First-principles data

t-phase Hf₀.₅Zr₀.₅O₂ (space group P42/nmc) with 3.12 cation% Ce, stress-free, one quasi-random Zr16Hf15CeO64 cell / PBEsol / shortest axis of the pseudocubic unit cell: 5.068 Å / middle pseudocubic lattice parameter: 5.069 Å / pseudocubic long-axis length: 5.181 Å
low-density amorphous InGaZnO₄ (5.53 g/cm³), O atom (bonded to 4 In; 2.92 Å from the defect) at an O vacancy holding two H (charge 0; as two H on metals; the missing O was bonded to 2 In and 1 Zn; nearest metals In at 2.0 Å, Zn at 2.1 Å, In at 2.1 Å, Zn at 3.6 Å and Zn at 3.6 Å) / r2SCAN (remark: not checked against measurements; a learned potential made the glass; with the core hole its sign may differ) / initial-state ΔBE(O 1s) vs. the O mean in the defect-free film: -0.07 eV / initial-state O 1s core-level binding energy shift relative to the same atom in the defect-free structure: 0.02 eV
rutile germanium oxide, Crᵢ defect / HSE06 (remark: a lower state may be missing; less sure for a partly filled d or f shell; the host's gap may be too narrow; this method missed its lab check) / E(+3/+2) - E_VBM: 3.09 eV / E_CBM - E(+3/+2): 0.71 eV
MoOBr* → MoO* + Br* on the Si-terminated tetragonal MoSi₂(112) surface / r2SCAN+rVV10//rev-vdW-DF2 (remark: the same calculation in rev-vdW-DF2 missed its lab check) / intrinsic activation energy of the surface step, from the adsorbed reactant: 0.63 eV
Si₂H₆(ad) → 2 SiH₃(ad) on Mo(110) (N(CH₃)₂ precoverage: 4.5 nm⁻²), 1.12 nm² cell / harmonic transition-state theory on optB88-vdW//rev-vdW-DF2 (remark: the same calculation in rev-vdW-DF2 missed its lab check on clean surfaces' barriers; the layer rearranges into a higher form than its reference, and a lower one may exist; only an estimate, as no saddle converged) / 300 °C reverse rate constant per site at unit coverages, log10(k/s⁻¹): -18.3
the aqueous conversion of [Ti(C6H6NO6)(OH)(H2O)] (distorted octahedral, singlet, ligand bound by 1 amine N and 3 carboxyl O) to [Ti(C6H6NO6)(OH)(H2O)2] (pentagonal bipyramidal, singlet, ligand bound by 1 amine N and 3 carboxyl O), balanced by liquid water; ligand, in any protonation state: nitrilotriacetate / LC-ωPBE-D3(BJ)/SMD//B3LYP-D4 with no outer waters (remark: not checked against measurements) / ΔG⦵ at 25 °C: 25.9 kJ mol⁻¹
the reaction Ta(NH2)Br2* → Ta(NH2)Br* + Br* on N-terminated ε-TaN(10-11) / harmonic transition-state theory on rev-vdW-DF2 (remark: this method missed its lab check on barriers) / log10 k_f(200 °C) in s⁻¹: 11.5 / log10 k_f(300 °C) in s⁻¹: 11.6 / log10 k_f(400 °C) in s⁻¹: 11.7 / 300 °C reverse rate constant per site at unit coverages, log10(k/s⁻¹): 6.2
amorphous InGaO_x (In/Ga = 1/1), Ga atom (bonded to 4 O; 2.77 Å from the defect) at interstitial H (charge -1; as a hydroxyl; nearest metals In at 2.6 Å, In at 2.7 Å, Ga at 2.8 Å, In at 2.8 Å and In at 3.0 Å) / r2SCAN (remark: such values missed their lab check; a learned potential made the glass; the structure isn't a minimum in HSE06; metals trap two of the electrons, and in HSE06 such forms are almost never as stable as charge +1; includes a lasting rearrangement of the glass) / quadrupole interaction constant C_Q of the ⁷¹Ga nucleus: 12.6 MHz / quadrupole asymmetry parameter η: 0.66
AlH(CH3)2 adsorbed on Al-terminated θ-CuAl2(001) / detailed balance with unit sticking on optB88-vdW//rev-vdW-DF2 (remark: the same calculation in rev-vdW-DF2 missed its lab check on binding energies) / desorption rate constant at 200 °C, log10(k/s⁻¹): 1.2 / desorption rate constant at 300 °C, log10(k/s⁻¹): 3.9 / desorption rate constant at 400 °C, log10(k/s⁻¹): 5.8
the aqueous cleavage of the Si-H bond of SiH2(GeH3)-H (a cluster model of SiGe) by HF, 3 further explicit waters, etchant at 1 mol/L, associative path / r2SCAN-D4/SMD//B3LYP-D4 (remark: this method missed its lab check; in ωB97M-V/SMD it lies below a neighboring minimum, so is no barrier from that side) / Gibbs free energy of the first transition state (Si-F bond formation and 2 H transfers) relative to the separated reactants at 25 °C: 65.4 kJ mol⁻¹
MgO [Fm-3m], interstitial Mn / HSE06 (remark: a lower state may be missing; this method missed its lab check) / lowest stable defect charge state: 0.00 e
TiCl₄ on bare C-type (bixbyite) Y₂O₃(111), coverage 0.52 per nm², reacted: split into TiCl3 (on O) and Cl (on Y), 1 Ti-Cl bond opened / RPBE-D3//r2SCAN+rVV10 (remark: not checked against measurements; other products may be lower) / adsorption energy of the reacted state relative to the gas-phase molecule (negative if exothermic): -3.35 eV